DFT results

According to r2SCAN+rVV10, a substrate-free brookite-type TiO<sub>2</sub> film ((001) orientation, 3 cation layers) (indexed on a 9.2 × 5.4 × 5.1 Å cell, bare) (remark: not checked against measurements; these methods wrongly put other TiO2 phases below rutile) has an energy of the crystal that it was cut from relative to the bulk rutile (P42/mnm) phase of -15.8 meV per cation.

At the r2SCAN on r2SCAN+rVV10 geometries level, a (001)-cut slab of alpha-PbO<sub>2</sub>-type GeO<sub>2</sub> (Pbcn) with 4 cationic layers and vacuum on both sides (indexed on a 4.3 × 5.3 × 4.8 Å cell, bare) (remark: not checked against measurements) shows an energy of the crystal that it was cut from relative to the bulk rutile (P42/mnm) phase of 108.8 meV per cation.